First-principles data

According to HSE06, with r2SCAN's spin-orbit correction, CaSiTeO6 [P312] (wavelength: 193, thickness: 2000, diameter: 80, bias: 5, gap: HSE06, bands: semilocal) has a calculated band gap in the photodiode of 5.47 eV.
At the r2SCAN+U level, a Ni3 O14 Y4 Zr1(10-11) slab [No. 166] (no spin) (remark: may be polar) shows a surface energy of 1.27 J/m².